Simulation summary

clean (001)-oriented C54 TiSi₂ surface, surface Ti atom (bonded to 7 Si, and to N of the adsorbate; 0.2 Å above the adsorbate-free surface's top heavy atom) beside reacted HfCp(NMe2)3 (split into C6H18HfN3 (on Si and Ti) and C5H5 (on Ti)), θ = 0.64 nm⁻² by PBEsol ΔSCF on r²SCAN+rVV10 geometries (remark: its lab check passed, but had no case like this; the thin slab distorts; the surface is metastable, as it has a lower form; other products may be lower) → Ti 2p3/2 binding energy shift relative to the substrate peak 0.64 eV
w-AlN, Zn_Al–Hᵢ center, charge +1, spin 1/2, about Cs symmetry, nucleus: H with 1 N at 1.01 Å and 1 Zn at 1.85 Å, part of the defect, 2.64 Å from the atom with the most spin by PBEsol on HSE06 geometries → ¹H isotropic hyperfine coupling constant 0.38 MHz, axial component b of the ¹H hyperfine tensor (with A∥ = a + 2b) 1.31 MHz, net spin within the atom's Voronoi cell 0.000 electrons
reactant complex of the gas-phase abstraction Rh(EtCp)(chd) + F → Rh(cyclo[CH2CHCHCHCHCH])(EtCp) + HF, doublet; chd: 1,3-cyclohexadiene by r²SCAN-D4//ωB97X-D3(BJ) (remark: not checked against measurements) → ΔH_298 with respect to the isolated reactants -259.8 kJ mol⁻¹
tetragonal (P42/nmc) HfO2 with La on 3.12% of the cation sites and V on 3.12% of the cation sites, stress-free, one quasi-random Hf30LaVO64 cell by HSE06 hybrid DFT (remark: not checked against measurements; the tetragonal cell is distorted, and is tetragonal only on average) → calculated band gap (counting any defect levels) 4.04 eV
Ag(111) (clean surface), ordered monolayer of the phosphonic acid C8H19O3P (R-PO(OH)2 → RPO3* + H2, R = octyl), 3.47 molecules/nm², 1 per cell by rev-vdW-DF2 → no. of gauche bonds in tails 0 per cell, average number of bonds to the surface 5 per molecule, mean bond length between adsorbate O and surface Ag 2.33 Å
homogeneous gas-phase silylation step Ti(CH₃)Cl₃ + SiHCl₃ → Ti(SiCl₃)(CH₃)Cl₂ + HCl by transition-state theory with Eckart tunneling on r²SCAN-D4//ωB97X-D3(BJ) (remark: not checked against measurements) → log₁₀ of the second-order rate constant (cm³ molecule⁻¹ s⁻¹) in the infinite-pressure limit at 100 °C -40.9, log₁₀ of the second-order rate constant (cm³ molecule⁻¹ s⁻¹) in the infinite-pressure limit at 200 °C -35.5, log₁₀ of the second-order rate constant (cm³ molecule⁻¹ s⁻¹) in the infinite-pressure limit at 300 °C -31.9, log₁₀ of the second-order rate constant (cm³ molecule⁻¹ s⁻¹) in the infinite-pressure limit at 400 °C -29.4
In-Ga-Zn oxide (amorphous, 3:1:2 metal atomic ratio), O atom (bonded to 2 In and 2 Zn; 2.72 Å from the defect) at an O vacancy holding one H (charge -1; as H on metal; the missing O was bonded to 3 In and 1 Ga; nearest metals In at 2.0 Å, Ga at 2.1 Å, In at 2.2 Å, In at 2.2 Å and Zn at 3.3 Å) by HSE06 on r²SCAN geometries (remark: such values missed their lab check; a learned potential made the glass; it may ionize in a larger cell; metals trap two of the electrons, and in HSE06 such forms are almost never as stable as charge +1) → oxygen-17 quadrupolar coupling C_Q 2.59 MHz
Pd [Fm3̄m], one iodine atom captured by a single vacancy, I coordinated by 12 Pd, vacancy formation energy included, I referenced to gas-phase I2 by PBEsol on rescaled r²SCAN geometries (remark: not checked against measurements; run without spin, though r2SCAN would give the crystal moments) → heat of solution without zero-point correction 0.17 eV, ΔE_sol (with r2SCAN ZPE correction) 0.18 eV